monolayer PbSnSeTe in the SnS structure (Sn, Se above, Pb, Te below) (uniform polarization reversal at fixed lattice, s is the path length over all atoms) was studied in r2SCAN+rVV10 (remark: not checked against measurements), where its energy relative to the start at s = 0.11 Å equals 9.4 meV per 4-atom cell, its energy relative to the start at s = 0.29 Å equals 47.7 meV per 4-atom cell, its energy relative to the start at s = 0.42 Å equals 66.8 meV per 4-atom cell, its energy relative to the start at s = 0.56 Å equals 72.3 meV per 4-atom cell, its energy relative to the start at s = 0.68 Å equals 68.1 meV per 4-atom cell and its energy relative to the start at s = 0.8 Å equals 51.9 meV per 4-atom cell.